DFT results

| crystal | symmetry | method | remark | result |
|---|---|---|---|---|
| CsLaGeS4 | P2_1/m, monoclinic | r2SCAN+rVV10 shifted to the HSE06 gap | - | n(0) 2.19; electronic dielectric constant 4.78; optical constant n at 589 nm 2.28; Δn (long-wavelength limit) 0.076; Δn at 589 nm 0.096; Abbe number 18 |
| HfCuAu4 | C2/m | DFT (r2SCAN) | - | optical absorption per unit volume of a small spherical particle in water between 400 and 700 nm 14 μm²/μm³; optical absorption per unit volume of a small spherical particle in water between 700 and 1350 nm 8.4 μm²/μm³ |
| SrSb2 | Pnma, orthorhombic | r2SCAN+rVV10 | - | imaginary part of the interband dielectric function at 3 eV 19; imaginary part of the interband dielectric function at 5 eV 6.6 |
| MnIrPtGa | I-4m2, tetragonal | DFT (r2SCAN) | - | electronic density of states at the Fermi level N(EF) 0.20 per eV per atom |
| Rb7ZrP4 | Pmn2_1, orthorhombic | r2SCAN+rVV10 | - | site-projected magnetic moment of Zr -0.05 μB |
| ZrAs2Se | P4mm | r2SCAN+rVV10 | - | 4d-projected local density of states at the Fermi level per eV per zirconium atom 0.20; 4s-projected local density of states at the Fermi level per eV per arsenic atom 0.036; 4p-projected local density of states at the Fermi level per eV per arsenic atom 0.16; 4p-projected local density of states at the Fermi level per eV per selenium atom 0.036 |
| NaBaPdF6 | C2 | DFT (r2SCAN) | - | net magnetic moment μ 0.11 μB/atom |
| Y2Ru2Sn2C | C2/m, monoclinic | DFT (r2SCAN) | - | single-crystal elastic constant C46 2.3 GPa |
| YW2Si2C | P4/mmm | DFT (r2SCAN) | - | electric field gradient Vzz at C 2.84 ×10²¹ V/m²; EFG asymmetry (C) 0.00 |
| C10H17N3O5S | P2_1, monoclinic | r2SCAN+rVV10 | - | average electron effective mass 11.00 m_e |
| Sr2Ir3CuGa4 | P-4m2, tetragonal | DFT (r2SCAN) | - | dNN(Cu–Ga) 2.50 angstrom; dNN(Ir–Ga) 2.50 angstrom; dNN(Sr–Ir) 3.29 angstrom |
| ZnH2SBr2 | Cmc2_1, orthorhombic | r2SCAN+rVV10 | - | density of states effective mass for electrons 0.62 m_e; effective density of states in the conduction band at 300 K 1.2e+19 cm^-3; E_CB2 − E_CB1 1.39 eV; mh* 1.8 m_e; hole density-of-states effective mass 6.1 m_e; 300 K effective density of valence-band states NV 3.7e+20 cm^-3 |
| Sc(ClO4)2(OH)·H2O | P2_1/c, monoclinic | r2SCAN+rVV10 shifted to the HSE06 gap | - | direct absorption edge (α = 1 μm⁻¹) 6.57 eV; calculated absorption threshold measured from the band-gap energy 0.01 eV; direct absorption edge (α = 10 μm⁻¹) 6.80 eV; 589 nm absorption coefficient due to k-conserving transitions 0.00 per μm; limiting efficiency of a 0.5-micrometre-thick solar cell based on the direct absorption spectrum 0.0 % |
| C30H28F4N12O6 | P-1, triclinic | r2SCAN+rVV10 | - | dNN(H–O) 0.99 angstrom; dNN(C–H) 1.08 angstrom; dNN(C–O) 1.22 angstrom; dNN(C–N) 1.32 angstrom; C–C nearest-neighbor distance 1.33 angstrom; dNN(C–F) 1.35 angstrom |
| RbAgThSe3 | Cmcm | r2SCAN+rVV10 | - | density of states effective mass for electrons 1.2 m_e; effective density of states in the conduction band at 300 K 3.4e+19 cm^-3; E_CB2 − E_CB1 0.00 eV; mh* 0.99 m_e; hole density-of-states effective mass 1.6 m_e; 300 K effective density of valence-band states NV 5e+19 cm^-3 |
| Hf4Ni3P8 | P-4m2, tetragonal | DFT (r2SCAN) | metallic, and in good metals electrons carry most of the heat | bulk modulus divided by modulus of rigidity 1.99; longitudinal sound velocity 5.64 km/s; shear sound velocity 3.09 km/s; mean sound velocity vm 3.44 km/s; ΘD 418 K; lower limit of lattice thermal conductivity 1.1 W/m-K |